First-principles data

We ran r2SCAN on Li2SrPbP2 [P-3m1] and found that its heat of formation is -0.75 eV per atom.
When BaAgSn [P6_3/mmc] is calculated with PBEsol, the heat of formation is -0.48 eV per atom.
We ran PBEsol on Mg5STe4 [Imm2] and found that its heat of formation is -0.92 eV per atom.
We ran PBEsol on Mg2SiGeAs4 [I-4] and found that its heat of formation is -0.26 eV per atom.
We ran LDA on Sc6YGaO12 [R-3] (remark: doubtful: it includes the strain energy of another functional's geometry) and found that its heat of formation is -3.69 eV per atom.
We ran r2SCAN on Hf2ZrCN [R3m] and found that its heat of formation is -1.28 eV per atom.
When Rb2HfFBr5 [I4mm] is calculated with r2SCAN, the heat of formation is -2.26 eV per atom.
We ran optPBE-vdW on Hf6Nb2MoIn3 [Cmmm] and found that its heat of formation is -0.14 eV per atom.
We ran PBEsol on Sc3In3SnGe2Al3 [P-1] and found that its heat of formation is -0.37 eV per atom.
When MoMnFeAl [P4mm] is calculated with MACE-MPA-0 (machine-learned potential), the heat of formation is -0.19 eV per atom.
We ran HSE06 on SrH4O2Cl2 [C2/m] (remark: doubtful: it relaxed to a cell whose proportions differ from the given one's by over 8%) and found that its heat of formation is -1.60 eV per atom. Measurements on SrH4O2Cl2 (C2/c) find a formation enthalpy of -1438 kJ/mol (298 K).
We ran MACE-MPA-0 (machine-learned potential) on Ag8CuNi [Cmmm] and found that its heat of formation is 0.08 eV per atom.
When LiPbSeI [R3m] is calculated with PBEsol, the heat of formation is -0.92 eV per atom.
When MgYAu2 [Fm-3m] is calculated with HSE06 (remark: doubtful: it includes the strain energy of another functional's geometry), the heat of formation is -0.79 eV per atom.
When RbBrCl2 [P6_3/mmc] is calculated with r2SCAN, the heat of formation is -1.23 eV per atom. In the lab, RbBrCl2 (phase not stated) shows a formation enthalpy of -116.2 kcal/mol (298 K).
We ran rVV10 on ScBrI2 [Cm] and found that its heat of formation is -1.55 eV per atom.